Computed values

DFT-LDA run on Ti₃Cu₂Pd in P4/mmm (remark: doubtful: it includes the strain energy of another functional's geometry) finished: formation energy = -0.20 eV/atom
DFT (PBEsol) run on Y2Mn2CoNiGe4 in C222 finished: formation energy = -0.59 eV/atom
r2SCAN meta-GGA run on ordered Cd₀.₅Hg₀.₂₅Zn₀.₂₅Se in R3m finished: formation energy = -0.63 eV/atom
optB88-vdW run on MgZn₂Ir in Fm3̄m finished: formation energy = -0.22 eV/atom